Calculated properties

1. low quartz (silica), interstitial H atom complexed with As incorporated on the Si sublattice, charge 0, C1 symmetry, local vibrational mode: the highest of 4, mainly a stretch of O-H: RPBE at r²SCAN's lattice harmonic frequency ω 3480 cm^-1